| Formula | Symmetry | Case | Method | Remark | Energy per atom referenced to the P21/m atomic arrangement [meV atom⁻¹] |
|---|---|---|---|---|---|
| Ta₃VC₄ (tantalum vanadium carbide) | No. 12 | C2/m-ordered | DFT-LDA | doubtful: it includes the strain energy of another functional's geometry | -2.139 |
| CoFe | C2/m | - | MEAM (force field) | - | 4.016 |